When Ta$_{4}$Ru$_{5}$ (space group I4/mmm, no. 139) is calculated with LDA (remark: doubtful: it includes the strain energy of another functional's geometry), the ΔE$_{f}$ is -0.2 eV per atom.
We ran SevenNet-l3i5+D3(BJ) (machine-learned potential) on CuAlTiSe$_{4}$ (space group I$\bar{4}$, no. 82) and found that its ΔE$_{f}$ is -0.7 eV per atom.
When Rb$_{2}$TaSBr$_{5}$ (space group I4mm, no. 107) is calculated with PET-OMAD-S (machine-learned potential), the ΔE$_{f}$ is -1.4 eV per atom.
When Y5NbZn6 (space group Immm) is calculated with r²SCAN, the ΔE$_{f}$ is -0.3 eV per atom.
When HfV2TiN2 (space group Pm) is calculated with SCAN (remark: doubtful: it includes the strain energy of another functional's geometry), the ΔE$_{f}$ is -1.2 eV per atom.
When Lu2Pt5Si2 (space group P4/mmm) is calculated with r²SCAN, the ΔE$_{f}$ is -1.2 eV per atom.
We ran GGA-PBEsol on Hf$_{2}$AlO$_{5}$ (space group Cmcm, no. 63) (remark: doubtful: two programs disagree under PBEsol) and found that its ΔE$_{f}$ is -3.1 eV per atom.
When AuBiTe (space group C2/c, no. 15) is calculated with BEEF-vdW (remark: doubtful: it includes the strain energy of another functional's geometry), the ΔE$_{f}$ is -0.1 eV per atom.
We ran optB88-vdW on Nb3Mo5 (space group P4/mmm) (remark: doubtful: it includes the strain energy of another functional's geometry) and found that its ΔE$_{f}$ is -0.1 eV per atom.
When Hg7S3Te4 (space group R3m) is calculated with r²SCAN, the ΔE$_{f}$ is -0.2 eV per atom.
We ran vdW-DF-cx on W$_{2}$PdPtNi$_{2}$ (space group P4mm, no. 99) (remark: doubtful: it includes the strain energy of another functional's geometry) and found that its ΔE$_{f}$ is 0.0 eV per atom.
When Hf$_{2}$Ru (space group I4/mmm, no. 139) is calculated with RPA@r2SCAN, the ΔE$_{f}$ is -0.5 eV per atom.
When Au$_{2}$CdGeS$_{4}$ (space group Pmn2$_{1}$, no. 31) is calculated with SCAN (remark: doubtful: it includes the strain energy of another functional's geometry), the ΔE$_{f}$ is -0.3 eV per atom.
When La$_{2}$CoCuGe$_{2}$ (space group P$\bar{6}$m2, no. 187) is calculated with GGA-PBEsol, the ΔE$_{f}$ is -0.6 eV per atom.
When MnNi5 (space group C2/m) is calculated with MACE-MPA-0 (machine-learned potential), the ΔE$_{f}$ is 0.0 eV per atom.
When Ba$_{2}$BiTaO$_{6}$ (space group Pmm2, no. 25) is calculated with r²SCAN, the ΔE$_{f}$ is -2.7 eV per atom.
When Zr$_{3}$TiC$_{2}$Ga$_{2}$ (space group P3m1, no. 156) is calculated with r²SCAN, the ΔE$_{f}$ is -0.8 eV per atom.
When CdAl4Sb4Te (space group R3m) is calculated with SCAN+rVV10 (remark: doubtful: it includes the strain energy of another functional's geometry), the ΔE$_{f}$ is -0.2 eV per atom.
When HfTi3Ge2 (space group P-3m1) is calculated with SCAN (remark: doubtful: it includes the strain energy of another functional's geometry), the ΔE$_{f}$ is -0.6 eV per atom.
We ran mBEEF on IrYF$_{6}$ (space group R$\bar{3}$, no. 148) and found that its ΔE$_{f}$ is -2.9 eV per atom.
We ran GGA-PBEsol on K4Na2PBi (space group P-6m2) and found that its ΔE$_{f}$ is -0.3 eV per atom.
We ran GGA-PBEsol on CoPSiO (space group Pmc2$_{1}$, no. 26) and found that its ΔE$_{f}$ is -0.8 eV per atom.
When TaCu5Au4 (space group C2/m) is calculated with GGA-PBEsol, the ΔE$_{f}$ is 0.0 eV per atom.
When Ti$_{3}$NbSe$_{8}$ (space group P$\bar{3}$m1, no. 164) is calculated with r2SCAN+rVV10, the ΔE$_{f}$ is -1.2 eV per atom.